VNi3Te8 (space group C2/m, monoclinic), 2D sheet, 1-layer-thick film by r²SCAN+rVV10 → work function 4.88 eV